DFT results

MACE-MPA-0 (machine-learned potential) gives orthorhombic Sc4Sb3Se (Cmmm, no. 65) a K_0 of 63 GPa.
GGA-PBEsol predicts that Hg3SSe2 (I-4m2) has a shear modulus (VRH average) of 14.58 GPa, a VRH-averaged elastic modulus E of 40.15 GPa, a C11 of 80.17 GPa, a C12 of 33.98 GPa, a C13 of 48.91 GPa and a C33 of 63.94 GPa.
r²SCAN predicts that trigonal Zn3Mg3Se5Te (P3m1, no. 156) has a mean atomic volume of 26 Å^3/atom.
r²SCAN gives CuAlSe2 (P42/m) (+1.5% biaxial strain in the (001) plane) (remark: without LO-TO splitting) a top zone-centre optical mode of 435 cm⁻¹.
r²SCAN gives triclinic RbPCl3F (P1, no. 1) a Θ_D (elastic) of 126.0 K.
r²SCAN predicts that NaKH2 (R3m) has a mean atomic volume of 18 Å^3/atom.
rSCAN predicts that MgVO3 (Cmcm) (-3% uniaxial strain along [001], other dimensions held) has a net magnetic moment μ of 0.2 Bohr magnetons per atom.
GGA-PBEsol predicts that rhombohedral In7PAs6 (R3m, no. 160) has a formation energy per atom of -0.2 eV atom⁻¹.
LAK gives cubic Ni4ZrMg (F-43m, no. 216) a theoretical E_gap of 0.0 eV.
r2SCAN+D3(BJ)-ATM gives TiSn3O8 (C222) a TiO2–SnO2 mixing energy (I41/amd endmembers as reference) of 18.14 meV/atom.
HSE predicts that tetragonal titanium monoaluminide (P4/mmm, no. 123) (with the lattice vectors of MnAl) has an electronic DOS in a window of about ±0.2 eV centered on the Fermi energy of 0.548 states/eV per atom and a Fermi-surface average of v_F of 5.183 10⁵ m/s.
HSE predicts that rhombohedral GaPdSrBa (R3m, no. 160) (pressurized to 4 GPa) (remark: without LO-TO splitting) has a top zone-centre optical mode of 192 cm⁻¹.
GGA-PBEsol gives trigonal Ag2SrSe2 (P-3m1, no. 164) a theoretical lowest direct bandgap of 0.417 eV.
HSE06+D3(BJ) predicts that Tl2O2ClI (Pmm2) (+3.6% biaxial strain in the (001) plane) has a theoretical lowest direct bandgap of 0.849 eV, a strain energy of 20.89 meV/atom and an avg. in-plane stress (+ = tension) of 4.141 GPa.
GGA-PBEsol gives MgCd2ZnSSe3 (Pm) a mean atomic volume of 25 Å^3/atom.
LDA predicts that RhAl3 (P63/mmc) has an electronic DOS in a window of about ±0.2 eV centered on the Fermi energy of 0.209 states/eV per atom.